Calculated properties

Crystal & Space group & System & Method & Result \\
\hline
Ag₂AsCuS₄ & I-4, No. 82 & - & r2SCAN+rVV10 & mean atomic volume 20.6 Å³/atom \\
Ge₂Hf₂Nb & P4/mbm, No. 127 & (1 1 1)-oriented surface & r2SCAN+rVV10 & electron work function 4.30 eV \\
AuNb₆Rh & Pm-3, No. 200 & (3 1 2)-oriented surface & DFT-PBEsol & γ_surf 2.65 J/m² \\
Cs3GaSe3 & P21/c & neutral Ga vacancy & DFT-r2SCAN & net magnetic moment of the vacancy supercell relative to the pristine supercell 1 μB \\
STl₂Zr₄ & C2/m, No. 12 & - & DFT-r2SCAN & net magnetic moment μ 0.00 μB per atom \\
O₆Sb₂U & C2/m, No. 12 & - & an optimally tuned hybrid with spin-orbit coupling & calculated bandgap energy 3.49 eV \\
Ba₄Nb₂O₉ & P6₃/m, No. 176 & (0001)-oriented surface & DFT-r2SCAN & ionisation energy I at the semilocal level 3.47 eV; depth of the conduction band minimum below the vacuum level in semilocal DFT -0.65 eV \\
B₃MnNb & Cmcm, No. 63 & (0 1 0)-oriented surface, nonmagnetic calculation & DFT-r2SCAN & electron work function 4.56 eV \\
zinc-blende MgSe & F-43m & Ru on Mg's site & r2SCAN+rVV10, against HSE06's band edges & donor ionization energy ΔED from the conduction band edge 2.29 eV; acceptor ionisation energy (EA − EV) 2.81 eV; depth of the deepest CTL from the closest band edge 1.38 eV \\
BiTl₇ & I4/mmm, No. 139 & - & r2SCAN+rVV10 & net magnetic moment μ 0.00 μB per atom \\
Re₃VZr₂ & P6₃/mmc, No. 194 & (10-11)-oriented surface & DFT-r2SCAN & electron work function 3.47 eV \\
A15 IrMo₃ & - & (2 1 0)-oriented surface & DFT-r2SCAN & γ_surf 2.98 J/m² \\